First-principles data

HSE06 hybrid DFT predicts that Co4CuIn (space group F-43m, no. 216) has a calculated E_gap of 0.00 eV.
B3LYP predicts that SnPbCd2Br4I4 (space group P-1, no. 2) has a calculated E_gap of 3.27 eV.
HSE06 hybrid DFT gives CoGe2 (space group C2/m, no. 12) (+2% biaxial strain in the (001) plane) a calculated E_gap of 0.00 eV. In the lab, unstrained CoGe2 (phase not stated) shows a band gap of 0 eV (metallic, no gap).
mBEEF gives Ga3Se2S (space group P3m1) (at 2 GPa) a calculated E_gap of 1.58 eV.
GLLB-SC predicts that Tl2SeCl4Br2 (space group I4/mmm, no. 139) has a calculated E_gap of 3.53 eV.
HSE06 hybrid DFT predicts that Ga2AlPTe3 (space group Cm, no. 8) has a calculated E_gap of 0.42 eV.
HSE12s predicts that HgAl2Po4 (space group I-4, no. 82) has a calculated E_gap of 0.89 eV.
WC predicts that SrCaS2O8 (space group R-3, no. 148) (-1.6% uniaxial strain along [0001]) has a calculated E_gap of 6.22 eV.
DFT (PBEsol) predicts that Sr4ZnCdSn4O2S12 (space group P-4) has a calculated E_gap of 1.87 eV.
r2SCAN meta-GGA predicts that CoIr4Zn (space group P4/mmm) (on the lattice of CoPt4Zn) has a calculated E_gap of 0.00 eV.
vdW-DF-cx gives HfTi3Si4 (space group Pmmm, no. 47) (-3% uniaxial strain along [100]) a calculated E_gap of 0.00 eV.
BLYP predicts that RhPtCu2Al2 (space group Fmm2, no. 42) has a calculated E_gap of 0.00 eV.